Br on the S site (BrS) in α-SnS (1 out of 16) was studied in vdW-DF3-opt1 (remark: doubtful: it includes the strain energy of another functional's geometry), where its substitution energy equals 0.3 eV. Within PET-OMat-S (machine-learned potential), S on the P site (SP) (3-fold site) in yttrium nickel phosphide Y2Ni12P7 [#174] (1 out of 14) is found to have a substitution energy of 0.6 eV. Cl substituting for Se (site 4 of 4) in TiSnPt2Se8 [P-1] (1 in 16) was studied in DFT-LDA (remark: doubtful: it includes the strain energy of another functional's geometry), where its substitution energy equals -1.1 eV. In on the Ag site (InAg) in Au3Ag2Bi3 intermetallic [#193] (1 out of 8) was studied in HSE06 hybrid DFT, where its substitution energy equals -0.1 eV.